formula	symmetry	system	method	remark	result
(001) facet of CuCl2	-	reaction Cu(NMe3)2* + 2 Cl* → Cu vacancy + CuCl2(NMe3)2(g) at a top Cu atom (originally bonded to 4 Cl), A = 1.67 nm² per surface cell	r²SCAN+rVV10	not checked against measurements; a lower magnetic state may exist; a state may be metastable	energy required for desorption of the etch product 1.54 eV
reaction NiH(tmeda)Cl* → Ni(tmeda)Cl* + H* on Al/Ni-terminated NiAl(110)	-	tmeda: tetramethylethylenediamine	r²SCAN+rVV10//rev-vdW-DF2	this method puts whole depositions too far uphill	reaction energy relative to isolated adsorbed species, without coadsorbate interactions 0.10 eV
gaseous GeMe2	-	name: dimethylgermanium	binary-encounter-Bethe (BEB) theory on Hartree-Fock orbitals with an ωB97M-V threshold	not checked against measurements; a structure keeps a stray imaginary mode	electron-impact total ionization cross section (TICS) at 70 eV 10.0 Å²; electron-impact total ionization cross section (TICS) at 100 eV 9.42 Å²; electron-impact total ionization cross section (TICS) at 200 eV 7.11 Å²; electron-impact total ionization cross section (TICS) at 500 eV 4.02 Å²; electron-impact total ionization cross section (TICS) at 1000 eV 2.40 Å²
gas-phase dissociation InCl3(NHMe2)⁺ (in loosely held pieces) → InCl2(NHMe2)⁺ + Cl	-	-	ωB97M-V//ωB97X-D3(BJ)	not checked against measurements	E_diss at 0 K 1.63 eV
W(110) (clean surface)	-	HfCl4 adsorbed on a full inhibitor layer of (dimethylamino)trimethylsilane (bound by SiMe3(NMe2) → SiC5H14N* + ½ H2; 2.0 per nm²), less one molecule per cell,, slab cell with a surface area of 1.48 nm²	rev-vdW-DF2//r²SCAN+rVV10	not checked against measurements	adsorption energy for molecular (undissociated) adsorption, negative if favourable -3.30 eV
monoclinic YAl3N4	#8	ruthenium incorporated on the yttrium sublattice (Ru_Y), alloy with an ordered atomic arrangement	r2SCAN	this charge state isn't settled	Q_Bader(Ru), q = +3 1.53 e; Q_Bader(Ru), q = -1 0.66 e; Q_Bader(Ru), q = -2 0.33 e
amorphous Al2O3 with 7.2 OH per nm²	-	reaction PhPO3H2 → C6H6O3P* + H* (by O-H scission; PhPO3H2 = phenylphosphonic acid), 1.11 nm² cell	r²SCAN+rVV10	one patch of a glass that a learned potential made; other bonds change too; the slab has a lower form	Bader charge of the reacting Al atom at the transition state 2.60 e; Bader charge of the reacting H atom at the transition state 0.64 e
a CuInP2S6-type monolayer of CuInP2S6	-	at +4% biaxial strain, relaxed from a polar start, dipole pointing up	r²SCAN+rVV10	this method missed its lab check	height of the mobile cation above the layer's middle 1.348 Å